hafnium zirconate [Pc], V_Zr-W_Hf complex, polar orthorhombic phase, Hf and Zr in alternate (001) planes, charge 0, atom: O with 1 O at 1.49 Å and 1 Hf at 2.11 Å, 1.7 Å from the defect | r²SCAN ΔSCF (remark: such values missed their lab check) | core-level O 1s binding-energy shift (relative to the same site in the perfect crystal): 1.46 eV | core-level O 1s binding-energy shift (relative to the mean over O's sites in the perfect crystal): 1.24 eV | initial-state part of the O 1s shift (relative to the same site in the perfect crystal): 1.23 eV | final-state (screening) part of the O 1s shift (relative to the same site in the perfect crystal): 0.23 eV
Si3Ge (P-4m2) with N on 0.694% of the Si sites (2.5×10²⁰ cm⁻³), ordered alloy, periodic array of neutral dopants, site beside 4 Si, at the undoped r2SCAN lattice, site symmetry m, no spin-orbit coupling | r2SCAN meta-GGA (remark: not checked against measurements) | magnetic moment per dopant: 1 μB | magnetic moment on N: 0.05 μB | magnetic moment on N's neighbors: 0.24 μB